DFT results

| Crystal | Symmetry | System | Theory | Remark | Result |
|---|---|---|---|---|---|
| gas-phase ion-pair dissociation e⁻ + GeF$_{3}$Cl → GeF$_{2}$Cl⁺ + F⁻ + e⁻ | - | - | PBE0-D3(BJ)//ωB97X-D3(BJ) | not checked against measurements | thermochemical threshold energy at 0 K 11.27 eV |
| 4-formula-unit SrTiO$_{3}$ perovskite supercell with 1 Nb substituted for Ti and 1 N for O | - | lowest arrangement found, stress-free, space group P4 | r2SCAN+rVV10 | not checked against measurements | theoretical band gap 2.12 eV |
| gaseous MoH4 | - | name: molybdenum tetrahydride | r2SCAN-D4//ωB97X-D3(BJ) | the singlet is spin-contaminated, so the true gap is probably about twice this | electronic energy of the singlet relative to the triplet 0.55 eV |
| the reaction Si2H6* → 2 SiH3* on Si-terminated Mo3Si(110) | - | - | harmonic transition-state theory on rev-vdW-DF2 | this method missed its lab check on barriers; an earlier saddle may be higher | log10 of the backward rate constant in s⁻¹ (300 °C, per site at unit coverages) 4.8; log10 of the reaction probability per collision from the gas (300 °C) 0.0 |
| Al3 Sc1 | No. 221 | La dissolved, rich limits set by the pure elements or spontaneous vacancies, ignoring other compounds | RPBE on r2SCAN geometries | the same calculation in r2SCAN missed its lab check | equilibrium activation energy of diffusion by Al vacancies, from its most stable site (Al-rich) 5.44 eV; equilibrium activation energy of diffusion by Al vacancies, from its most stable site (Sc-rich) 2.52 eV |
| reaction Ni(iPr-amd)2* → Ni(CH3CH(CH3)NC(CH3)NC(CH3)CH3)(iPr-amd)* + H* on Al/Ni-terminated NiAl(110) precovered with 2.4 CH3 per nm² | - | 1.64 nm² cell, iPr-amd: N,N'-diisopropylacetamidinate | RPBE//rev-vdW-DF2 | the surface itself rearranges; the clean surface was searched harder than the layer | energy of the transition state less that on the clean surface, both relative to the gas -0.23 eV |
| *Mo(HCl)N → *MoN + *HCl on β-Mo$_{2}$N(001) (Mo/N-terminated) | - | - | r2SCAN+rVV10//rev-vdW-DF2 | this method puts whole depositions too far uphill | reaction energy (each species adsorbed separately) 0.34 eV |
| β-Si$_{3}$N$_{4}$(0001) with NH$_{2}$ and NH coverages of 6.0 and 6.0 nm⁻² | - | band of the rock of NH2 bonded to two Si (one mode per cell) at the reacting site after the step N-H* + MoF6 → N-MoF5* + HF, 1.5 nm² cell | r2SCAN+rVV10 | not checked against measurements; the product may have lower forms; less sure, as it couples to atoms that were held | infrared intensity (per cell, field normal to the surface) 1.0 km/mol |